DFT results

Q: What does HISS give for NiTaO₄ (110) in I4₁md (11.6 Å thick)?
A: The net magnetization is 0.17 μ_B/atom.

Task: estimate the HISS result for VZn3Ga3 in R-3m.
Answer: density of states N(E) averaged over approximately EF ± 0.4 eV 0.218 states/eV per atom

Q: What does vdW-DF give for Ni substituting for Cu in BaCu2O2 in I41/amd (1 in 12)?
A: The net spin magnetisation per cell is 1 μ_B and the maximum local spin moment is 0.812 μ_B.

Task: estimate the BEEF-vdW result for PtAg₅ (101̄0) in P6̄2m (8.5 Å thick) (remark: doubtful: it includes the strain energy of another functional's geometry).
Answer: surface energy σ 0.88 J m⁻²

Q: What does DFT-HSE06 give for a neutral native Yb interstitial (Ybᵢ) in half-Heusler YbPtSb (cell size N_atoms = 24)?
A: The density of states N(E) averaged over approximately EF ± 0.4 eV is 1.180 states/eV per atom.

Task: estimate the PBEsol+SOC result for TbCuSb₂ (100) in P4/nmm (8.6 Å thick).
Answer: net magnetization 1.45 μ_B/atom

Task: estimate the HSEsol result for Hf₂MoRu (110) in P4/mmm (9.1 Å thick).
Answer: workfunction 4.38 eV

Q: What does PET-OMat-S (machine-learned potential) give for Mn₉Si₂Ge in P3̄m1?
A: The bulk modulus B is 130 GPa.